Computed values

Compound, Space group, System, Functional, Remark, Result
MgZnSiO4, "I2_12_12_1, no. 24", +1.5% uniaxial strain along [010], rigid-ion Morse (force field), -, "elastic strain energy 0.414 meV atom⁻¹; uniaxial stress (+ tensile, − compressive) 0.778 GPa"
Th2N2BrCl, "P2_1/m, no. 11", -1.5% biaxial strain in the (001) plane, MACE-MPA-0 (machine-learned potential), -, elastic strain energy 4.147 meV atom⁻¹; avg. in-plane stress (+ = tension) -2.156 GPa
In4Al2N4AsP, "Cm, no. 8", +1% uniaxial strain along [010], DFT-PBEsol, -, "elastic strain energy 0.666 meV atom⁻¹; uniaxial stress (+ tensile, − compressive) 1.301 GPa"
W-Mo compound WMo2, "Fmmm, no. 69", +2.4% shear strain between [100] and [001], PET-OMat-S (machine-learned potential), -, elastic strain energy 3.082 meV atom⁻¹; shear stress τ 2.592 GPa
Ti-Ta-Mo-Al compound Ti2TaMoAl12, "P4/mmm, no. 123", +3% shear strain between [110] and [001], PET-MAD-S 1.6 (machine-learned potential), -, elastic strain energy 4.393 meV atom⁻¹; shear stress τ 3.045 GPa
Cd3ZnS3Se, "R3m, no. 160", +0.8% biaxial strain in the (10-10) plane, DFT-PBEsol, -, elastic strain energy 0.856 meV atom⁻¹; avg. in-plane stress (+ = tension) 0.710 GPa
Au-Ag-In compound AuAg3In, "R3m, no. 160", -1.5% biaxial strain in the (0001) plane, SevenNet-l3i5 (machine-learned potential), -, elastic strain energy 2.296 meV atom⁻¹; avg. in-plane stress (+ = tension) -1.301 GPa
Cu3Au-type Pt3Zn, -, +1% uniaxial strain along [001], MACE-MPA-0 (machine-learned potential), -, "elastic strain energy 0.532 meV atom⁻¹; uniaxial stress (+ tensile, − compressive) 1.142 GPa"
Li4TaBiV2O12, "R3, no. 146", +1.6% biaxial strain in the (0001) plane, r2SCANh, doubtful: it includes the strain energy of another functional's geometry, elastic strain energy 4.775 meV atom⁻¹
magnesium zinc gallium oxide MgZnGa4O8, "F-43m, no. 216", "+2.4% biaxial strain in the (110) plane, other dimensions held", SevenNet-l3i5 (machine-learned potential), -, elastic strain energy 14.21 meV atom⁻¹; avg. in-plane stress (+ = tension) 8.359 GPa
Hg4Se3S, "P-43m, no. 215", +1.2% biaxial strain in the (001) plane, PET-MAD-S 1.6+D3(BJ) (machine-learned potential), -, elastic strain energy 0.710 meV atom⁻¹; avg. in-plane stress (+ = tension) 0.342 GPa
β-GaS, -, "-2.25% biaxial strain in the (0001) plane, other dimensions held", MACE-MPA-0+D3(BJ) (machine-learned potential), -, elastic strain energy 11.08 meV atom⁻¹; avg. in-plane stress (+ = tension) -3.800 GPa